First-principles data

Calculations on MoNi₈(100) surface (#139) (t_film = 3.7 Å) with HISS yield a net magnetic moment of 0.74 μB per atom. Calculations on the (11-20) surface of Mg2Zn3SSe4 (R3m) (8.0 Å film) with HSE06 hybrid DFT yield a surface energy of 0.38 J/m². With r²SCAN+D3(BJ)-ATM, we obtain for Ga₅Al₃N₄P₄ (#6) a calculated gap between filled and empty levels of 0.000 eV. With TM, we obtain for niobium incorporated on the tantalum sublattice in Zr₃TaSi₂ (#42) (1 in every 6 substituted) (remark: doubtful: it includes the strain energy of another functional's geometry) a substitution energy of -0.10 eV. With DD-RSH-CAM, we obtain for antimony incorporated on the silicon sublattice in LiInSi₂O₆ clinopyroxene (1 in every 8 substituted) (remark: doubtful) a calculated widest gap near the Fermi level of 3.796 eV. With HSE06 hybrid DFT, we obtain for the (11-20) surface of BaMgAuZn (R3m) (7.0 Å film) (remark: doubtful) a density of states within about 0.2 eV of the Fermi level of 0.467 states/eV per atom. Calculations on Ca2MgPt4Si3 (P-4m2) with DFT (PBEsol) yield a density of states within about 0.4 eV of the Fermi level of 0.511 states/eV per atom. With DFT (PBEsol), we obtain for Ga substituting for Si (site 1 of 2) in CaLaAgSi3 (Fmmm) (1 in 12) a density of states within about 0.4 eV of the Fermi level of 0.358 states/eV per atom. Calculations on Sr2Mg2ZnCu3Si4 (Cm) with r2SCAN meta-GGA yield a density of states within about 0.4 eV of the Fermi level of 0.365 states/eV per atom and an energy of mixing from SrMgZn2Si2 and SrMgCu2Si2 in the P-3m1 structure of 5.619 meV/atom. Calculations on a neutral silicon vacancy (site 7 of 8) in Pt₅Ni₃Si₈ (#6) (32-atom supercell) with vdW-DF3-opt2 yield a density of states within about 0.4 eV of the Fermi level of 0.272 states/eV per atom. Calculations on hydrogen incorporated on the oxygen sublattice (6-fold site) in CsNaTiO₃ (#63) (1 in every 18 substituted) with DFT (PBEsol) yield a net spin moment of the cell of 1 μB and a largest spin moment on one atom of 0.438 μB. With PET-OMat-S (machine-learned potential), we obtain for YbPdZn (#62) (remark: doubtful: it relaxed to a cell whose proportions differ from the given one's by over 8%) a volume of 19.1 Å³ per atom.